r²SCAN run on FeMo₄Ta₅ [P4/mmm], dilute Y impurity finished: E_sol(Y_Ta) = 1.72 eV, enthalpy of solution of Y substituting for Ta at the solubility limit = 1.72 eV, misfit volume of substitutional yttrium on the tantalum sublattice = 6.7 Å^3
r²SCAN run on Ta4CN [C2/m], dilute Y solute finished: E_sol(Y_Ta) = 0.38 eV, enthalpy of solution of Y substituting for Ta at the solubility limit = 1.59 eV, misfit volume of substitutional yttrium on the tantalum sublattice = 7.1 Å^3